formula	space group	system	theory	remark	result
β-Si3N4(0001) with 6.0 NH2 and 6.0 NH per nm²	-	band of the skeletal bend at CH bonded to two C (the 3rd highest in wavenumber of 3 such; one mode per cell) at the reacting site after the step N-H* + SiPh(OMe)3 → N-SiPh(OMe)2* + MeOH, 1.5 nm² cell	PBEsol	such values missed their lab check in r2SCAN+rVV10; the product may have lower forms; less sure, as it couples to atoms that were held	harmonic wavenumber 384 cm-1
bare W(110)	-	band of the S-C stretch of CH2 bonded to C and S (one mode per cell) at the reacting site after the step EtSH → SEt* + H* (EtSH dissociates at a bond to H), 1.1 nm² cell	PBEsol	such values missed their lab check in r2SCAN+rVV10; the product may have lower forms	harmonic wavenumber 607 cm-1
NH2/NH3-terminated AlN(0001) (3:1 ratio, all surface Al atoms capped)	-	band of the wag of NH2 bonded to Al (mixed with the torsion of NH3 bonded to Al; torsion of NH2 bonded to Al; the 4th highest in wavenumber of 4 such; 2 modes per cell), computational cell 1.0 nm² in area	r2SCAN+rVV10	the slab has an unscreened polarization field	harmonic wavenumber (intensity-weighted mean) 561 cm-1
α-cristobalite SiO2(101) with 4.9 single silanols per nm²	-	band of the rock of CH3 bonded to C (mixed with the C-C stretch of CH3 bonded to C; the 4th highest in wavenumber of 5 such; 2 modes per cell) at the reacting site after the step O-HfCl3* + tBuOH → O-HfCl2(OtBu)* + HCl (earlier: HfCl4 binds at O-H and loses Cl as HCl), 1.6 nm² cell	rev-vdW-DF2	such values missed their lab check in r2SCAN+rVV10; the product may have lower forms	harmonic wavenumber (intensity-weighted mean) 895 cm-1
GaN	-	(V_{Ga} + Al_{Ga}) complex, charge -3, C1 symmetry, further mode above the host's phonon bands: the 3rd highest of 3, largest on an N with 3 Ga as neighbours	r2SCAN	-	harmonic wavenumber 788 cm-1
θ-Al2O3	C2/m	Si on Al's site next to interstitial H, charge 0, C1 symmetry, local vibrational mode: the 2nd highest of 3	PBEsol at r2SCAN's lattice	-	harmonic wavenumber 1676 cm-1
sinoite (Si2N2O)	-	(C_{N} + Al_{Si}) complex, charge 0, C1 symmetry, local vibrational mode: the only one, in a phonon gap	r2SCAN	its lab check passed, but had no case like this	harmonic wavenumber 848 cm-1; harmonic wavenumber (¹³C in place of ¹²C at the defect's C) 825 cm-1
Ru(0001), with a quarter layer of O in hcp hollows (2×2)	-	gain peak (mostly the C-H stretch of CH3 bonded to N; the 3rd highest in wavenumber of 3 such) in the infrared difference spectrum (after less before, reacting groups only, field normal to the surface, 20 cm-1 line width) of the step Ti(NMe2)4 → Ti(NMe2)3* + NMe2*, 1.0 nm² cell	r2SCAN+rVV10	such values missed their lab check in r2SCAN+rVV10; the product may have lower forms	harmonic wavenumber 2631 cm-1
clean Mo(110)	-	band of the antisymmetric C-H stretch of CH3 bonded to In and Mo (one mode per cell) at the reacting site after the step InMe3 → InMe2* + Me*, computational cell 1.1 nm² in area	r2SCAN+rVV10	such values missed their lab check in r2SCAN+rVV10; the product may have lower forms	harmonic wavenumber 3103 cm-1; anharmonic wavenumber (Morse estimate) 2971 cm-1; harmonic wavenumber with D in place of H 2300 cm-1
GaP	-	(H_{i} + N_{P}) complex, charge +1, C3v symmetry, local vibrational mode: the 2nd highest of 4, a bend or wag of H across its bond to N, 2-fold degenerate	RPBE at r2SCAN's lattice	-	harmonic wavenumber (64-site cell, one k-point) 844 cm-1
H-terminated Si(110) (one H per surface Si atom)	-	band of the antisymmetric Si-C stretch of CH3 bonded to Si (mixed with the rock of CH3 bonded to Si; 2 modes per cell) at the reacting site after the step Si-H* + SiMe3(NMe2) → Si-SiMe3* + HNMe2, computational cell 1.3 nm² in area	PBEsol	the product may have lower forms	harmonic wavenumber (intensity-weighted mean) 667 cm-1
amorphous InGaZnO4 slab bearing 6.9 OH per square nanometer of surface	-	band of the bend of OH bonded to two Zn (the lower in wavenumber of 2 such; one mode per cell) at the reacting site after the step O-H* + HfCl4 → O-HfCl3* + HCl, computational cell 1.2 nm² in area	PBEsol	such values missed their lab check in r2SCAN+rVV10; one small patch, and a learned potential made the glass; the product may have lower forms	harmonic wavenumber 609 cm-1
ZnO	-	(V_{Zn} + Al_{Zn}) complex, charge -1, C1 symmetry, local vibrational mode: the highest of 7 found about its light atoms, mainly a stretch of O-Al	PBEsol at r2SCAN's lattice	its lab check passed, but had no case like this; the defect has a further local mode, which wasn't calculated	harmonic wavenumber 780 cm-1
tungstenite (WS2)	P6_3/mmc	(H_{i} + Cl_{S}) complex, 2H polytype, at the measured lattice, charge -1, Cs symmetry, local vibrational mode: the 2nd highest of 5	PBEsol	-	harmonic wavenumber 1289 cm-1
clean Co(0001)	-	band of the symmetric Co-O stretch of O bonded to three Co (one mode per cell) at the reacting site after the step MoO2Cl2 → MoOCl2* + O*, computational cell 0.8 nm² in area	rev-vdW-DF2	such values missed their lab check in r2SCAN+rVV10; the product may have lower forms	harmonic wavenumber 546 cm-1
hydroxylated (-111)-oriented monoclinic HfO2 surface with 2.3 × 10¹⁴ terminal and 2.3 × 10¹⁴ bridging OH per cm²	-	band of the O-H stretch of hydrogen-bonded OH bonded to two Hf (2 modes per cell) at the reacting site before the step O-H* + MoF6 → O-MoF5* + HF, computational cell 1.3 nm² in area	PBEsol	such values missed their lab check in r2SCAN+rVV10; other bonds also changed, which the equation doesn't show	harmonic wavenumber (intensity-weighted mean) 2686 cm-1
ordered Hf0.5Zr0.5O2	Pc	(Y_{Hf} + N_{O}) complex, polar orthorhombic phase, Hf and Zr in alternate (001) planes, charge +3, at a 3-fold site of O, C1 symmetry, local vibrational mode: the 2nd highest of 2, mainly a stretch of O-N	HSE06 at r2SCAN's lattice	its lab check passed, but had no case like this	harmonic wavenumber 1081 cm-1
bare Rh(111)	-	band of the W-Cl stretch of Cl bonded to W (one mode per cell) at the reacting site after the step WCl5 → WCl4* + Cl*, 1.0 nm² cell	rev-vdW-DF2	such values missed their lab check in r2SCAN+rVV10; the product may have lower forms	harmonic wavenumber 359 cm-1
InP	-	(P_{In} + Be_{In}) complex, charge -1, Cs symmetry, local vibrational mode: the 7th highest of 13 found about its light atoms, mostly of atoms other than the defect's Be and P, in a phonon gap	r2SCAN	its lab check passed, but had no case like this; further local modes may be missing; the cell may be too small	harmonic wavenumber 265 cm-1
Si0.5Ge0.5(100) dimer row with OH on Si and H on Ge in every dimer, alternating side to side	-	gain peak (mostly the symmetric C-H stretch of CH3 bonded to Si; the higher in wavenumber of 2 such) in the infrared difference spectrum (after less before, reacting groups only, field normal to the surface, 20 cm-1 line width) of the step O-H* + SiMe3(NMe2) → O-SiMe3* + HNMe2, computational cell 1.2 nm² in area	r2SCAN+rVV10	one random arrangement of the alloy; the product may have lower forms	harmonic wavenumber 3016 cm-1
4H-SiC	-	(C_{Si} + C_{Si}) complex, 4H polytype, charge +1, C1 symmetry, local vibrational mode: the 2nd highest of 5	RPBE at r2SCAN's lattice	may lie within the host's longitudinal optical band	harmonic wavenumber 986 cm-1
rhombohedral LaAlO3	R-3c	N on O's site next to Sr on La's site, charge +2, C1 symmetry, local vibrational mode: the 3rd highest of 3 found about its light atoms	PBEsol at r2SCAN's lattice	its lab check passed, but had no case like this; may lie within the host's longitudinal optical band	harmonic wavenumber 762 cm-1
cubic Y2O3	Ia-3	(N_{O} + N_{O}) complex, charge +2, C2 symmetry, local vibrational mode: the only one, mainly a stretch of N-N	HSE06 at r2SCAN's lattice	its lab check passed, but had no case like this	harmonic wavenumber 1510 cm-1
2H-MoS2	-	(Ta_{Mo} + N_{S}) complex, 2H polytype, at the measured lattice, charge -1, Cs symmetry, local vibrational mode: the 2nd highest of 3	HSE06	-	harmonic wavenumber 598 cm-1